According to ωB97X-D3(BJ), an intermediate of the gas-phase silylation Ir(Me-amd)(CO)2 + Si2H6 → Ir(SiH3)(CO)2 + SiH3N(C(CH3)(NCH3))(CH3) (singlet, whose only reacting bonds are the old Ir-N and the new Ir-Si; Me-amd: N,N'-dimethylacetamidinate) has an Ir–N distance (bond broken in the reaction) of 2.10 Å, an Ir-N Mayer bond order (bond broken by the reaction) of 0.84, a scissile Si–Si bond distance of 3.15 Å, a Mayer bond index of the scissile Si–Si bond of 0.13, an Ir-Si bond distance (bond that forms during the reaction) of 2.37 Å and a Mayer bond order of the new Ir–Si bond made by the reaction of 0.87.